Computed values

We ran r²SCAN+rVV10 on YAs3S6 (P2_1/m, no. 11) and found that its Y-site Vzz is -1.45 ×10²¹ V/m² and its (Vxx − Vyy)/Vzz at the Y site is 0.77.